Simulation summary

BaGeN2 (Cmce) by HSE -> theoretical E_g 3.41 eV
ScPt5Si (P4/mmm), (111) surface by r²SCAN -> E_surf 2.07 J/m2